We ran DFT-PBEsol on MgPd3 [P6_3/mmc, No. 194] and found that its density of states within about 0.2 eV of the Fermi energy is 1.066 states/eV per atom, its Voigt–Reuss–Hill shear modulus is 36.62 GPa, its Young's modulus (Voigt–Reuss–Hill average) is 101.5 GPa, its elastic stiffness constant C11 is 197.3 GPa, its elastic stiffness constant C12 is 142.3 GPa and its elastic stiffness constant C13 is 105.6 GPa.
When Mn2Fe9Co [P-6m2, No. 187] (-4.5% strain along [0001], no Poisson relaxation) is calculated with DFT-PBEsol, the ⟨d_NN⟩ is 2.311 angstrom, the minimum first-shell distance around Mn is 2.320 angstrom and the d_max from Mn to its first coordination shell is 2.433 angstrom.
When SnS [P21/m] (+3% biaxial strain in the (010) plane) is calculated with DFT-HSE06, the calculated minimum direct band gap is 1.592 eV, the strain energy is 4.427 meV per atom and the average in-plane stress (tensile positive) is 0.872 GPa. Measurements on unstrained SnS (α, orthorhombic) find a smallest direct gap of 1.3 eV.
When RbLuTe2 [P6_3/mmc, No. 194] is calculated with DFT-PBEsol, the m_h* (harmonic average over directions) is 0.343 m_0, the Voigt–Reuss–Hill shear modulus is 18.56 GPa, the Young's modulus (Voigt–Reuss–Hill average) is 46.37 GPa, the elastic stiffness constant C11 is 54.26 GPa and the elastic stiffness constant C12 is 19.43 GPa.